Within r²SCAN, Ruddlesden-Popper Ba2O4Sn in I4/mmm (+2% uniaxial deformation along [110], cell otherwise fixed) is found to have a nearest-neighbor distance averaged over all atoms of 2.243 Å, a distance from tin to the closest atom in its first coordination shell of 2.063 Å and a distance from Sn to its farthest first-shell neighbor of 2.100 Å.
CaLaPt2Zn2 in P-3m1 (in the SrLaPt2Zn2 lattice) was studied in PBEsol, where its nearest-neighbor distance averaged over all atoms equals 2.757 Å and its avg. NN distance at the Ca site (12 neighbors) equals 3.232 Å.
Within r²SCAN, Fr2K6SeTe3 in Fmm2 (in the Fr2Rb6Te3Se lattice) is found to have a nearest-neighbor distance averaged over all atoms of 3.509 Å and an avg. NN distance at the K site (10 neighbors) of 4.066 Å.
CsKSb2SSe3 in P1 (-2.25% biaxial strain in the (001) plane, other dimensions held) was studied in r²SCAN, where its nearest-neighbor distance averaged over all atoms equals 2.742 Å, its distance from cesium to the closest atom in its first coordination shell equals 3.465 Å and its distance from Cs to its farthest first-shell neighbor equals 3.678 Å.
Within PBEsol, HgPbSe in P3m1 (in the HgSnSe lattice) is found to have a nearest-neighbor distance averaged over all atoms of 2.920 Å and an avg. NN distance at the Pb site (6 neighbors) of 3.005 Å.
BaGa2Te4 in Cccm (in the SrGa2Te4 lattice) was studied in HSE06, where its nearest-neighbor distance averaged over all atoms equals 2.745 Å and its avg. NN distance at the Ba site (8 neighbors) equals 3.515 Å.
ZrPdNiGa in F-43m (on the lattice of ZrPdNiSn) was studied in r²SCAN, where its nearest-neighbor distance averaged over all atoms equals 2.791 Å and its avg. NN distance at the Ga site (8 neighbors) equals 2.791 Å.
CuHf2Mo in Fm-3m (in the Hf2MoPd lattice) was studied in r²SCAN, where its nearest-neighbor distance averaged over all atoms equals 2.847 Å and its avg. NN distance at the Cu site (8 neighbors) equals 2.847 Å.
Ca4ZnO5 in I4 (+1.8% shear strain between [001] and [110]) was studied in HSE06, where its nearest-neighbor distance averaged over all atoms equals 2.241 Å, its distance from zinc to the closest atom in its first coordination shell equals 2.050 Å and its distance from Zn to its farthest first-shell neighbor equals 2.266 Å.
Nb3Au2 in I4/mmm (+3% uniaxial strain along [100], other dimensions held) was studied in r²SCAN, where its nearest-neighbor distance averaged over all atoms equals 2.874 Å, its distance from gold to the closest atom in its first coordination shell equals 2.871 Å and its distance from Au to its farthest first-shell neighbor equals 3.504 Å.
galena (PbS) in Fm-3m (applied [110]–[001] shear of +3%) was studied in r2SCAN+rVV10, where its nearest-neighbor distance averaged over all atoms equals 2.971 Å, its distance from lead to the closest atom in its first coordination shell equals 2.971 Å and its distance from Pb to its farthest first-shell neighbor equals 2.971 Å.
P3S2TeY6 in C2/m (applied [100]–[010] shear of +1.12%) was studied in r²SCAN, where its nearest-neighbor distance averaged over all atoms equals 2.774 Å, its distance from phosphorus to the closest atom in its first coordination shell equals 2.705 Å and its distance from P to its farthest first-shell neighbor equals 2.838 Å.